Q: What does B3LYP-D4/C-PCM give for the first Si-N cleavage intermediate (silicon nitride cluster model Si(NHSiH3)2F-NHSiH3, etching species NH2O⁻, aqueous) (3 further explicit waters, etchant at 1 mol/L, associative path; at this point: adduct)?
A: The Si–N(leaving group) distance is 1.748 Å, the new Si–O bond length is 1.801 Å and the angle between the newly bound group and the leaving group at the reaction center is 94 degrees.

Q: What does B3LYP-D4/C-PCM give for the third intermediate in the aqueous cleavage of the Si-N bond of Si(NH2)3-N(CH3)SiH3 (a cluster model of SiCN) by HF with H3O⁺ (3 further explicit waters, etchant at 1 mol/L, its parts already together, associative path; at this point: adduct)?
A: The Si–N(leaving group) distance is 1.782 Å.

Q: What does B3LYP-D4/C-PCM give for the second transition state in the aqueous cleavage of the Si-N bond of Si(NH2)3-NHSiH3 (a cluster model of silicon nitride) by HF with H3O⁺ (3 further explicit waters, etchant at 1 mol/L, its parts already together, associative path; at this point: Si-O forms)?
A: The Si–N(leaving group) distance is 1.727 Å, the unsigned wavenumber of the imaginary mode is 47 cm-1, the Si···O distance for the bond being formed is 2.618 Å and the angle between the incoming and leaving groups at the reaction center is 174 degrees.

Q: What does B3LYP-D4/C-PCM give for the third transition state in the aqueous cleavage of the Si-N bond of SiF3-NHSiH3 (a cluster model of silicon nitride) by H3PO4 with H3O⁺ (3 further explicit waters, etchant at 1 mol/L, its parts already together, associative path; at this point: Si-O forms and H transfer)?
A: The Si–N(leaving group) distance is 1.911 Å, the unsigned wavenumber of the imaginary mode is 83 cm-1, the Si···O distance for the bond being formed is 2.884 Å and the angle between the incoming and leaving groups at the reaction center is 88 degrees.

Task: estimate the B3LYP-D4/C-PCM result for the first intermediate in the aqueous cleavage of the Si-N bond of Si(NH2)3-NHSi(OH)3 (a cluster model of silicon nitride) by HF with H3O⁺ (3 further explicit waters, etchant at 1 mol/L, its parts already together, associative path; at this point: adduct).
Answer: Si–N(leaving group) distance 1.730 Å, new Si–F bond length 1.649 Å and angle between the newly bound group and the leaving group at the reaction center 117 degrees

Task: estimate the ωB97X-D3(BJ) result for the transition state of the gas-phase reaction Si(CH3)3(N(CH3)2) + Si(NH2)4 → Si(CH3)3(NH2) + Si(NH2)3(N(CH3)2) (singlet path, step 1 of 2; second reactant: a molecular model of an amino group; surface modeled: silicon nitride).
Answer: Si-N distance (shorter bond that the reaction breaks) 1.80 Å, Si-N Mayer bond order (shorter bond that the reaction breaks) 1.02, Si-N distance (longer bond that the reaction breaks) 1.81 Å, Si-N Mayer bond order (longer bond that the reaction breaks) 0.84, Si···N separation for the shorter bond made in the reaction 2.41 Å and silicon–nitrogen Mayer bond order for the shorter bond formed during the reaction 0.28

Task: estimate the B3LYP-D4/C-PCM result for the third transition state in the aqueous cleavage of the Si-N bond of Si(NH2)(OH)2-NHSiH3 (a cluster model of silicon nitride) by OH⁻ (3 further explicit waters, etchant at 1 mol/L, associative path; at this point: H transfer).
Answer: Si–N(leaving group) distance 1.756 Å and unsigned wavenumber of the imaginary mode 386 cm-1

Q: What does B3LYP-D4/C-PCM give for the first TS of Si-N bond scission by the H2PO4⁻ ion in aqueous solution (Si(NHSiH3)2(OH)-NHSiH3 cluster model of silicon nitride) (3 further explicit waters, etchant at 1 mol/L, associative path; at this point: Si-O forms and H transfer)?
A: The Si–N(leaving group) distance is 1.735 Å, the unsigned wavenumber of the imaginary mode is 732 cm-1, the Si···O distance for the bond being formed is 1.961 Å and the angle between the incoming and leaving groups at the reaction center is 84 degrees.